DFT results

[r2SCAN] YMg3Ag2 (P63/mmc, No. 194): hyperbolic spectral bandwidth Δ(ħω) = 0.00 eV, mean interband ε″ (800–2500 nm) = 40
[r2SCAN] Zr4NiAg (P4/mcc, No. 124): hyperbolic spectral bandwidth Δ(ħω) = 0.00 eV, mean interband ε″ (800–2500 nm) = 60
[r2SCAN] Rh2IrZn5 (I4/mmm): hyperbolic spectral bandwidth Δ(ħω) = 0.00 eV, mean interband ε″ (800–2500 nm) = 42
[r2SCAN] Hf3Ni2Zn (P4/mmm): hyperbolic spectral bandwidth Δ(ħω) = 0.00 eV, mean interband ε″ (800–2500 nm) = 38
[r2SCAN] La2Pd4ZnSn3 (P-4m2, No. 115): hyperbolic spectral bandwidth Δ(ħω) = 0.00 eV, mean interband ε″ (800–2500 nm) = 29
[r2SCAN] Ca2AuGa3 (Fmmm, No. 69): hyperbolic spectral bandwidth Δ(ħω) = 0.00 eV, mean interband ε″ (800–2500 nm) = 21
[r2SCAN] Mg4NiZn (I4/mcm): hyperbolic spectral bandwidth Δ(ħω) = 0.00 eV, mean interband ε″ (800–2500 nm) = 43
[r2SCAN+rVV10] BaMgAs2 (I4/mmm, No. 139): hyperbolic spectral bandwidth Δ(ħω) = 1.61 eV, mean interband ε″ (800–2500 nm) = 3.6
[r2SCAN] Ni3Zn2Ge (Cmmm, No. 65): hyperbolic spectral bandwidth Δ(ħω) = 0.00 eV, mean interband ε″ (800–2500 nm) = 16
[r2SCAN] Hf4RuRh3 (I4/mmm): hyperbolic spectral bandwidth Δ(ħω) = 0.00 eV, mean interband ε″ (800–2500 nm) = 26
[r2SCAN] La2Au4Zn3In (P-4m2, No. 115): hyperbolic spectral bandwidth Δ(ħω) = 0.00 eV, mean interband ε″ (800–2500 nm) = 46
[r2SCAN] Ca2Cu3In (Fmmm, No. 69): hyperbolic spectral bandwidth Δ(ħω) = 0.00 eV, mean interband ε″ (800–2500 nm) = 24
[r2SCAN] Ca2AgAu4Ga3 (P-4m2, No. 115): hyperbolic spectral bandwidth Δ(ħω) = 0.00 eV, mean interband ε″ (800–2500 nm) = 35
[r2SCAN+rVV10] La4Bi2AsSe (P2/m): hyperbolic spectral bandwidth Δ(ħω) = 0.00 eV, mean interband ε″ (800–2500 nm) = 2.5
[r2SCAN] HfCuAl (P-6m2): hyperbolic spectral bandwidth Δ(ħω) = 0.00 eV, mean interband ε″ (800–2500 nm) = 24
[r2SCAN] SmIr2Si2 (P4/nmm, No. 129): hyperbolic spectral bandwidth Δ(ħω) = 0.00 eV, mean interband ε″ (800–2500 nm) = 30
[r2SCAN] Sc2PtAlS (P4/nmm): hyperbolic spectral bandwidth Δ(ħω) = 0.09 eV, mean interband ε″ (800–2500 nm) = 26
[r2SCAN] LaSiF (Cmcm): hyperbolic spectral bandwidth Δ(ħω) = 0.28 eV, mean interband ε″ (800–2500 nm) = 7.2
[r2SCAN] ZnGaSn (I4mm, No. 107): hyperbolic spectral bandwidth Δ(ħω) = 0.00 eV, mean interband ε″ (800–2500 nm) = 90
[r2SCAN] YCu6Ga4 (P-6m2, No. 187): hyperbolic spectral bandwidth Δ(ħω) = 0.00 eV, mean interband ε″ (800–2500 nm) = 45
[r2SCAN] MnFe2 (Cmcm, No. 63): hyperbolic spectral bandwidth Δ(ħω) = 0.00 eV, mean interband ε″ (800–2500 nm) = 20
[r2SCAN] YRh4P2 (P42/mnm, No. 136): hyperbolic spectral bandwidth Δ(ħω) = 0.00 eV, mean interband ε″ (800–2500 nm) = 37
[r2SCAN] LaPdCuAl2 (P4/nmm, No. 129): hyperbolic spectral bandwidth Δ(ħω) = 0.00 eV, mean interband ε″ (800–2500 nm) = 36
[r2SCAN] SrCo2Si (R-3m): hyperbolic spectral bandwidth Δ(ħω) = 0.49 eV, mean interband ε″ (800–2500 nm) = 10